RhAl (rhodium aluminide) (space group Pm$\bar{3}$m), freestanding 0.74-nm-thick (100)-oriented thin film, 5 atomic planes thick, aluminum outermost on each side
functional: PBEsol on rescaled r²SCAN geometries
remark: functionals differ widely on its moments
max. site magnetic moment: 0.00 μB

AlN (aluminum nitride) (space group P6$_3$mc), decohesion at a (10$\bar{1}$0) layer of interstitial hydrogen atoms, WZ phase, H coverage of the plane 3.24 nm⁻² = 1 per 2 primitive surface cells, cell charge q = 0, interlayer distance at the cut 1.79 Å, both surfaces Al–N terminated
functional: DFT (r2SCAN)
maximum local magnetic moment at large rigid separation: 0.19 μB

Rh (rhodium) (space group Fm$\bar{3}$m), freestanding 1.1-nm-thick (111)-oriented thin film, 5 layers of atoms, upper face decorated with ordered hydrogen adatoms at an areal density of 8 nm⁻²
functional: PBEsol on rescaled r²SCAN geometries
remark: functionals differ widely on its moments
max. site magnetic moment: 0.00 μB

WC (tungsten carbide) (space group P$\bar{6}$m2), freestanding 1.17-nm-thick (11$\bar{2}$0)-oriented thin film, thickness of 8 atomic planes
functional: DFT (r2SCAN)
remark: magnetic here, unlike the bulk, perhaps spuriously; functionals differ widely on its moments
max. site magnetic moment: 0.16 μB
algebraically smallest magnetic moment on any atom (largest moment defined as positive): -0.02 μB
sum of local magnetic moments per 16-atom cell: 0.26 μB

CoAl (space group Pm-3m), free-standing 1.06 nm diameter [111] nanowire, 38 atoms per repeat, as Al19Co19
functional: DFT-PBEsol
max. site magnetic moment: 0.65 μB
algebraically smallest magnetic moment on any atom (largest moment defined as positive): -0.02 μB
sum of local magnetic moments per 38-atom cell: 7.71 μB

Nb (space group Im-3m), free-standing 1.32 nm diameter [100] nanowire, 25 atoms per repeat
functional: PBEsol on rescaled r²SCAN geometries
remark: functionals differ widely on its moments
max. site magnetic moment: 0.00 μB

Ta (space group Im-3m), free-standing 1.33 nm diameter [110] nanowire, 36 atoms per repeat
functional: DFT (r2SCAN)
remark: magnetic here, unlike the bulk, perhaps spuriously; functionals differ widely on its moments
max. site magnetic moment: 0.40 μB
algebraically smallest magnetic moment on any atom (largest moment defined as positive): -0.04 μB
sum of local magnetic moments per 36-atom cell: 2.38 μB

Co (cobalt) (space group P6$_3$/mmc), freestanding 1.39-nm-thick (0001)-oriented thin film, thickness of 7 atomic planes
functional: DFT-PBEsol
max. site magnetic moment: 1.69 μB
algebraically smallest magnetic moment on any atom (largest moment defined as positive): 1.55 μB
sum of local magnetic moments per 7-atom cell: 11.25 μB